Computed values

| Compound | Case | Theory | Remark | Quadrupole coupling C_Q of ¹⁷O [MHz] | Field-gradient asymmetry η |
|---|---|---|---|---|---|
| non-crystalline In–Ga–Zn oxide with [In]:[Ga]:[Zn] = 4:1:1 | O atom (of a hydroxyl; neighbours Ga at 1.93 Å (which has 5 O), In at 2.25 Å (6 O); H at 0.971 Å; 0.97 Å from the defect) at interstitial H (charge +1; as a hydroxyl; nearest metals Ga at 2.3 Å, Ga at 2.6 Å, In at 2.7 Å, Zn at 3.2 Å and In at 3.2 Å) | LAK on r2SCAN geometries | such values missed their lab check; a learned potential made the glass; the sign means little, as η is near 1 | -6.50 | 0.89 |